{"formula": "chrome carbide", "sg": "Cmcm, no. 63", "case": "under biaxial strain of +3% in the (001) plane, other dimensions fixed", "xc": "HSE06", "DOS within ~0.2 eV of EF [states/eV per atom]": 0.446, "energy relative to the unstrained structure [meV atom⁻¹]": 36.71, "average in-plane normal stress (+ tensile, − compressive) [GPa]": 21.04}
{"formula": "potassium aluminum hydride (K2AlH5)", "sg": "P4/mmm, no. 123", "xc": "PET-OMat-S (machine-learned potential)", "volume per atom [Å3/atom]": 15.9}